According to DFT (r2SCAN), the neutral Mn vacancy (V$_{\mathrm{Mn}}$) in AgMnO$_{2}$ (silver manganese oxide) (space group C2/m) (36-atom cell) (remark: not the ground state) has a M$_{tot}$ per cell of 29 Bohr magnetons and a largest atomic spin magnetic moment of 3.501 Bohr magnetons.
According to hybrid DFT (HSE06), a substitutional Zn impurity at the Al site (Zn$_{\mathrm{Al}}$) (next to 12 Ag) in Ag$_{7}$Al$_{3}$ intermetallic (space group P-1) (1 in 9) has a density of states within about 0.4 eV of the Fermi energy of 0.239 states/eV per atom.
At the r2SCAN+D3(BJ) level, a substitutional S impurity at the N site (S$_{\mathrm{N}}$) (next to 4 Hf and 2 Zr) in ordered Hf$_{0.2}$Zr$_{0.6}$Ti$_{0.2}$N (space group I4mm) (1 in 25) shows a density of states within about 0.4 eV of the Fermi energy of 0.362 states/eV per atom.
At the DFT (PBEsol) level, a (001) thin film of IrSbAs (about 9 Å thick (on the ordered crystal's own axes), with Bi for the outermost As) shows an electron work function of 4.44 eV.
According to WC, Zr$_{4}$NO(1 1 0) (space group I4$_{1}$md) (10.7 Å film) (remark: doubtful: it includes the strain energy of another functional's geometry) has a surface energy per unit area of 2.62 J/m².
At the r2SCAN+D3(BJ) level, the neutral Se vacancy (V$_{\mathrm{Se}}$) (next to 4 Zn) in MgZn$_{2}$Se$_{3}$ (magnesium zinc selenide) (space group I-4m2) (30-atom cell, from the pure elements) shows a formation energy of 4.11 eV.
According to DFT (PBEsol), ZrTi$_{2}$Si$_{2}$ (zirconium titanium silicide) (space group P4/mbm) has an atomic volume of 15.9 Å³ per atom.
According to DFT (PBEsol), a substitutional Ni impurity at the Ir site (Ni$_{\mathrm{Ir}}$) in Sr$_{4}$IrO$_{6}$ (strontium iridium oxide) (space group R-3c) (1 in 4) has a M$_{tot}$ per cell of 3 Bohr magnetons and a largest atomic spin magnetic moment of 0.496 Bohr magnetons.